Calculated properties

At the r2SCAN+rVV10 level, Ta$_{2}$PtTe$_{6}$ (C2/m, #12) shows a bulk modulus of 38 GPa. At the r2SCAN level, La$_{2}$Ni$_{2}$Ag (P4/mbm, #127) shows a bulk modulus of 64 GPa. At the r2SCAN level, Ba$_{2}$Yb(BO$_{3}$)$_{2}$Cl (P2$_{1}$/m, #11) shows a bulk modulus of 77 GPa. At the r2SCAN level, La$_{2}$NiAgZn (P2$_{1}$/m, #11) shows a bulk modulus of 53 GPa. According to r2SCAN, Y5PtAg4 (P4/mmm) has a bulk modulus of 79 GPa. At the r2SCAN level, rhodium monosilicide (RhSi) (Pnma, #62) shows a bulk modulus of 212 GPa. According to r2SCAN+rVV10, Ba2MgIn2Bi4 (C2/m) has a bulk modulus of 33 GPa. According to r2SCAN, Ca2Rh3PtSn4 (P-4m2) has a bulk modulus of 105 GPa.